- BaYF₅ in C2/c, no. 15, (010) surface, top layer 2 F, then Ba: r2SCAN displacement of surface fluorine atoms away from the middle of the slab -0.08 Å
- PrFeGe₃ in I4mm, no. 107, (110) surface, top layer a half-occupied layer of Ge, then PrFeGe: r2SCAN displacement of surface germanium atoms away from the middle of the slab -0.23 Å
- TaSn2 in Fddd, (010) surface, ending in half a plane of Ta2Sn2 over Sn: r2SCAN displacement of surface tin atoms away from the middle of the slab 0.17 Å, displacement of surface tantalum atoms away from the middle of the slab -0.14 Å
- GeTe2 in I-42d, (101) surface, ending in half a plane of Te over Te and Ge: r2SCAN+rVV10 displacement of surface tellurium atoms away from the middle of the slab -0.25 Å
- KTlO in C2/m, no. 12, (311̄) surface, top layer KTlO, then KTlO: r2SCAN displacement of surface oxygen atoms away from the middle of the slab -0.18 Å, displacement of surface potassium atoms away from the middle of the slab 0.12 Å, displacement of surface thallium atoms away from the middle of the slab 0.16 Å
- Y₃AsO₆ in Cmc2₁, no. 36, (010) surface, top layer As, then 2 O, O and 2 Y: r2SCAN displacement of surface arsenic atoms away from the middle of the slab -0.22 Å
- δ′-SrSiO₃ in P2₁/c, no. 14, (001) surface, top layer O, then SrO: r2SCAN displacement of surface oxygen atoms away from the middle of the slab -0.04 Å
- KGeON in Pca2₁, no. 29, (120) surface, top layer K (out of KGe), then O, N, Ge (out of KGe) and K: r2SCAN displacement of surface potassium atoms away from the middle of the slab -0.06 Å